formula, system, theory, remark, intensity-weighted average harmonic wavenumber [1/cm], ν̃_harm with H replaced by ²H [1/cm]
"α-quartz SiO2(0001), bare and siloxane-reconstructed", "band of the C-C stretch of CH3 bonded to C (mixed with the N-C stretch of CH2 bonded to C and N; 3 modes per cell) at the reacting site after the step Hf(NEtMe)4 → Hf(NEtMe)3* + NEtMe*, A_cell = 1.4 nm²", r2SCAN+rVV10, such values missed their lab check in r2SCAN+rVV10; the product may have lower forms, 885, 737